Computed values

According to DFT-r2SCAN, a Cl substitutional on O (Cl_{O}) in Ba2RuInO6 (Fm-3m) (sublattice concentration 1/18) (remark: not the ground state) has an average bond length at the dopant site (2 nearest neighbors) of 2.363 Å and a relative variation of the volume per atom of 3.981 %.